[PBEsol on HSE06 geometries] wurtzite gallium nitride, antisite Ga on the N sublattice (Ga_{N}), charge -1, spin 1/2, about Cs symmetry, nucleus: Ga with 4 N at 1.91 to 1.95 Å, 4.94 Å from the atom with the most spin, mean of 2 alike (remark: the isotropic part lacks core polarization): ⁶⁹Ga isotropic hyperfine coupling = 40.0 MHz, dipolar hyperfine coupling T(⁶⁹Ga) (A∥ = A_iso + 2T) = 2.84 MHz